Calculated properties

formula	symmetry	case	functional	remark	result
HfZrSi2O8	I-4m2	+2.4% uniaxial strain along [100], other dimensions held	GGA-PBE	-	strain energy per atom 6.730 meV atom⁻¹; uniaxial tensile stress (negative in compression) 8.226 GPa
monoclinic Ti4W3IrSi8	Pm	uniaxially strained by +2% along [010]	PET-MAD-S 1.6 (machine-learned potential)	doubtful: it relaxed to a cell whose proportions differ from the given one's by over 8%	atomic volume 14.3 Å^3/atom